Simulation summary

Task: estimate the DFT (r2SCAN) result for Ba4GeN4 (P-1).
Answer: stiffness matrix element C11 79.6 GPa, stiffness matrix element C12 34.2 GPa, stiffness matrix element C13 44.4 GPa, stiffness matrix element C22 93.6 GPa, stiffness matrix element C23 45.0 GPa and stiffness matrix element C33 102 GPa

Q: What does DFT (r2SCAN) give for K5InMo4O16 (C2/c)?
A: The average electron effective mass is 6.20 m0.

Task: estimate the DFT (r2SCAN) result for ZrPt2Zn (Pmmn) (remark: metallic, and in good metals electrons carry most of the heat).
Answer: bulk/shear modulus ratio 3.35, compressional wave velocity 4.36 km/s, transverse sound velocity 2.01 km/s, average speed of sound 2.27 km/s, Debye temperature (Θ_D) 267 K and glass limit of κ_lat 0.73 W/mK

Task: estimate the r2SCAN+rVV10 result for C10H16N4O5 (C2/c).
Answer: mean atoms-in-molecules (AIM) charge on C 0.73 e, mean atoms-in-molecules (AIM) charge on H 0.28 e, mean atoms-in-molecules (AIM) charge on O -1.27 e and mean atoms-in-molecules (AIM) charge on N -1.37 e